| Compound | System | Theory | Remark | Result |
|---|---|---|---|---|
| amorphous In-Ga-Zn-O (In:Ga:Zn = 5:1:6) | O atom (bonded to 1 In and 3 Zn; 3.72 Å from the defect) at interstitial H (charge +1; as a hydroxyl; nearest metals Zn at 2.4 Å, Zn at 2.4 Å, In at 2.6 Å, Ga at 2.7 Å and In at 2.9 Å) | HSE06 on r2SCAN geometries | such values missed their lab check; a learned potential made the glass | C_Q (e²qQ/h) of ¹⁷O 1.44 MHz |
| amorphous In-Ga oxide (In:Ga = 1:1) | O atom (bonded to 3 In at 2.02 to 2.22 Å), defect-free, quenched sample 5 | LAK on r2SCAN geometries | such values missed their lab check; a learned potential made the glass | C_Q (e²qQ/h) of ¹⁷O 3.03 MHz |
| amorphous In-Ga oxide (In:Ga = 2:1) | O atom (bonded to 3 In and 1 Ga; 3.38 Å from the defect) at an O vacancy (charge +2; the missing O was bonded to 4 In; nearest metals In at 2.1 Å, In at 2.2 Å, In at 2.4 Å, In at 2.7 Å and In at 3.2 Å) | r2SCAN | such values missed their lab check; a learned potential made the glass | C_Q (e²qQ/h) of ¹⁷O -1.65 MHz; EFG asymmetry parameter η 0.70 |
| non-crystalline In-Ga oxide of metal composition In:Ga = 3:1 | O atom (neighbours Ga at 1.91 Å (which has 4 O), Ga at 2.06 Å (5 O), In at 2.24 Å (6 O), In at 2.30 Å (5 O); 2.44 Å from the defect) at an O vacancy (charge 0; the missing O was bonded to 2 In and 1 Ga; nearest metals In at 1.9 Å, In at 2.1 Å, Ga at 2.1 Å, In at 3.4 Å and In at 3.5 Å) | r2SCAN | such values missed their lab check; a learned potential made the glass; it may ionize in a larger cell | C_Q (e²qQ/h) of ¹⁷O -1.74 MHz; EFG asymmetry parameter η 0.05 |
| amorphous In-Ga-Zn-O (In:Ga:Zn = 3:1:2) | O atom (bonded to 3 In; 3.06 Å from the defect) at interstitial H (charge +1; as a hydroxyl; nearest metals Ga at 2.3 Å, In at 2.7 Å, In at 2.7 Å, In at 2.9 Å and In at 2.9 Å) | r2SCAN | such values missed their lab check; a learned potential made the glass; includes a lasting rearrangement of the glass | C_Q (e²qQ/h) of ¹⁷O 3.04 MHz; EFG asymmetry parameter η 0.76 |
| Ga2O3 with an amorphous structure | O atom (bonded to 3 Ga; 1.44 Å from the defect) at an O vacancy (charge 0; the missing O was bonded to 4 Ga; nearest metals Ga at 2.0 Å, Ga at 2.1 Å, Ga at 2.3 Å, Ga at 2.3 Å and Ga at 3.1 Å) | r2SCAN | such values missed their lab check; a learned potential made the glass | C_Q (e²qQ/h) of ¹⁷O 5.17 MHz; EFG asymmetry parameter η 0.04 |
| non-crystalline In-Ga oxide of metal composition In:Ga = 1:5 | O atom (bonded to 3 Ga; 2.55 Å from the defect) at an O vacancy with one H 2.8 Å away (charge -1; as H on metal; the missing O was bonded to 3 Ga; the metals nearest to the vacant site are Ga at 1.5 Å, Ga at 1.7 Å, Ga at 2.2 Å, Ga at 3.2 Å and Ga at 3.3 Å) | LAK on r2SCAN geometries | such values missed their lab check; a learned potential made the glass; metals trap two of the electrons, and in HSE06 such forms are almost never as stable as charge +1 | C_Q (e²qQ/h) of ¹⁷O 4.71 MHz |
| non-crystalline In-Ga oxide of metal composition In:Ga = 1:2 | O atom (bonded to 2 In and 2 Ga; 2.41 Å from the defect) at an O vacancy (charge +2; the missing O was bonded to 1 In and 2 Ga; nearest metals Ga at 1.8 Å, In at 2.1 Å, Ga at 2.6 Å, Ga at 3.2 Å and In at 3.3 Å) | r2SCAN | such values missed their lab check; a learned potential made the glass; includes a lasting rearrangement of the glass | C_Q (e²qQ/h) of ¹⁷O 2.40 MHz; EFG asymmetry parameter η 0.73 |
| amorphous In-Ga-Zn-O (In:Ga:Zn = 2:3:1) | O atom (neighbours Ga at 1.85 Å (which has 5 O), In at 2.09 Å (4 O), In at 2.12 Å (6 O); 3.87 Å from the defect) at interstitial H (charge -1; as H on metal; nearest metals Ga at 1.6 Å, In at 2.0 Å, Zn at 3.0 Å, Ga at 3.1 Å and In at 3.5 Å) | HSE06 on r2SCAN geometries | such values missed their lab check; a learned potential made the glass; usually not the lowest form at this charge; includes a lasting rearrangement of the glass | C_Q (e²qQ/h) of ¹⁷O 5.00 MHz; EFG asymmetry parameter η 0.44 |
| amorphous In-Ga-Zn-O (In:Ga:Zn = 3:1:1) | O atom (bonded to 4 In; 3.26 Å from the defect) at an O vacancy holding two H (charge +2; as one H on metal and a hydroxyl; the missing O was bonded to 4 In; nearest metals In at 2.1 Å, In at 2.5 Å, In at 2.6 Å, In at 3.1 Å and In at 3.7 Å) | LAK on r2SCAN geometries | such values missed their lab check; a learned potential made the glass; the sign means little, as η is near 1 | C_Q (e²qQ/h) of ¹⁷O -1.64 MHz |
| amorphous Ga-Zn oxide (Ga:Zn = 1:2) | O atom (bonded to 1 Ga and 2 Zn; 3.43 Å from the defect) at interstitial H (charge +1; as a hydroxyl; nearest metals Zn at 2.4 Å, Zn at 2.5 Å, Ga at 2.6 Å, Zn at 2.7 Å and Ga at 3.4 Å) | HSE06 on r2SCAN geometries | such values missed their lab check; a learned potential made the glass; includes a lasting rearrangement of the glass | C_Q (e²qQ/h) of ¹⁷O 5.69 MHz |
| non-crystalline In-Zn oxide of metal composition In:Zn = 1:5 | O atom (bonded to 1 In and 3 Zn; 3.51 Å from the defect) at an O vacancy (charge +2; the missing O was bonded to 4 Zn; nearest metals Zn at 1.9 Å, Zn at 1.9 Å, Zn at 2.1 Å, Zn at 2.3 Å and Zn at 3.4 Å) | LAK on r2SCAN geometries | such values missed their lab check; a learned potential made the glass; includes a lasting rearrangement of the glass | C_Q (e²qQ/h) of ¹⁷O -3.32 MHz |
| amorphous In-Ga-Zn-O (In:Ga:Zn = 1:3:6) | O atom (bonded to 1 In, 2 Ga and 1 Zn; to 1 In, 1 Ga and 2 Zn without the defect; 3.72 Å from the defect) at an O vacancy (charge +2; the missing O was bonded to 2 Ga and 1 Zn; nearest metals Ga at 2.0 Å, Zn at 2.5 Å, Zn at 3.1 Å, Ga at 3.2 Å and Zn at 3.4 Å) | HSE06 on r2SCAN geometries | such values missed their lab check; a learned potential made the glass; includes a lasting rearrangement of the glass | C_Q (e²qQ/h) of ¹⁷O 2.58 MHz |
| amorphous In-Ga-Zn oxide (In:Ga:Zn = 3:2:1) | O atom (bonded to 4 In; 3.95 Å from the defect) at interstitial H (charge -1; as H on metal; nearest metals In at 1.9 Å, In at 1.9 Å, Zn at 2.3 Å, In at 2.7 Å and Ga at 3.3 Å) | r2SCAN | such values missed their lab check; a learned potential made the glass; usually not the lowest form at this charge | C_Q (e²qQ/h) of ¹⁷O 1.24 MHz; EFG asymmetry parameter η 0.69 |
| non-crystalline Ga-Zn oxide of metal composition Ga:Zn = 2:1 | O atom (bonded to 2 Ga and 1 Zn; 3.12 Å from the defect) at interstitial H (charge +1; as a hydroxyl; nearest metals Ga at 2.5 Å, Zn at 2.6 Å, Ga at 3.2 Å, Zn at 3.3 Å and Ga at 3.3 Å) | HSE06 on r2SCAN geometries | such values missed their lab check; a learned potential made the glass; includes a lasting rearrangement of the glass | C_Q (e²qQ/h) of ¹⁷O 5.89 MHz |
| amorphous In-Ga-Zn-O (In:Ga:Zn = 1:4:1) | O atom (bonded to 1 In and 2 Ga at 1.87 to 2.10 Å), no defects, quench #6 | LAK on r2SCAN geometries | such values missed their lab check; a learned potential made the glass | C_Q (e²qQ/h) of ¹⁷O 6.31 MHz |
| amorphous In-Ga-Zn-O (In:Ga:Zn = 10:1:1) | O atom (bonded to 4 In; 3.97 Å from the defect) at interstitial H (charge -1; as H on metal; nearest metals In at 1.8 Å, Zn at 2.2 Å, In at 2.8 Å, In at 3.2 Å and In at 3.2 Å) | HSE06 on r2SCAN geometries | such values missed their lab check; a learned potential made the glass; usually not the lowest form at this charge; includes a lasting rearrangement of the glass | C_Q (e²qQ/h) of ¹⁷O -2.36 MHz |
| InGaZnO4 with an amorphous structure | O atom (bonded to 2 In, 1 Ga and 1 Zn; 2.53 Å from the defect) at an O vacancy holding one H (charge -1; as H on metal; the missing O was bonded to 2 In and 1 Zn; nearest metals In at 1.8 Å, In at 1.9 Å, Zn at 2.2 Å, Ga at 2.8 Å and Ga at 3.0 Å) | HSE06 on r2SCAN geometries | such values missed their lab check; a learned potential made the glass; the structure isn't a minimum in HSE06; it may ionize in a larger cell; metals trap two of the electrons, and in HSE06 such forms are almost never as stable as charge +1 | C_Q (e²qQ/h) of ¹⁷O 2.97 MHz |
| non-crystalline Ga-Zn oxide of metal composition Ga:Zn = 1:5 | O atom (bonded to 4 Zn at 1.89 to 2.34 Å), no defects, quench #3 | LAK on r2SCAN geometries | such values missed their lab check; a learned potential made the glass | C_Q (e²qQ/h) of ¹⁷O 2.08 MHz |
| non-crystalline In-Zn oxide of metal composition In:Zn = 1:2 | O atom (bonded to 4 Zn at 1.93 to 2.00 Å), no defects, quench #3 | LAK on r2SCAN geometries | such values missed their lab check; a learned potential made the glass; the sign means little, as η is near 1 | C_Q (e²qQ/h) of ¹⁷O 1.90 MHz |
| amorphous In-Ga-Zn-O (In:Ga:Zn = 2:1:3) | O atom (bonded to 3 In and 1 Zn; 3.77 Å from the defect) at an O vacancy holding one H (charge -1; as H on metal; the missing O was bonded to 2 In and 2 Zn; nearest metals Zn at 1.8 Å, Zn at 1.9 Å, In at 2.4 Å, In at 3.1 Å and Zn at 3.5 Å) | r2SCAN | such values missed their lab check; a learned potential made the glass; the structure isn't a minimum in HSE06; it may ionize in a larger cell; metals trap two of the electrons, and in HSE06 such forms are almost never as stable as charge +1 | C_Q (e²qQ/h) of ¹⁷O 2.65 MHz; EFG asymmetry parameter η 0.17 |
| non-crystalline In-Zn oxide of metal composition In:Zn = 2:1 | O atom (bonded to 1 In and 2 Zn; 2.99 Å from the defect) at an O vacancy (charge +2; the missing O was bonded to 4 In; nearest metals In at 2.3 Å, In at 2.4 Å, In at 2.5 Å, In at 2.8 Å and Zn at 3.4 Å) | HSE06 on r2SCAN geometries | such values missed their lab check; a learned potential made the glass | C_Q (e²qQ/h) of ¹⁷O 6.37 MHz |
| non-crystalline In-Zn oxide of metal composition In:Zn = 5:1 | O atom (bonded to 4 In at 2.18 to 2.28 Å) (the lower in coupling of 2 such), no defects, quench #6 | LAK on r2SCAN geometries | such values missed their lab check; a learned potential made the glass | C_Q (e²qQ/h) of ¹⁷O -2.74 MHz |
| amorphous In-Ga-Zn-O (In:Ga:Zn = 4:1:1) | O atom (bonded to 3 In and 1 Ga; to 2 In and 1 Ga without the defect; 3.03 Å from the defect) at interstitial H (charge -1; as a hydroxyl; nearest metals In at 2.5 Å, In at 2.7 Å, In at 2.8 Å, In at 3.2 Å and In at 3.3 Å) | r2SCAN | such values missed their lab check; a learned potential made the glass; metals trap two of the electrons, and in HSE06 such forms are almost never as stable as charge +1; includes a lasting rearrangement of the glass | C_Q (e²qQ/h) of ¹⁷O -1.61 MHz; EFG asymmetry parameter η 0.21 |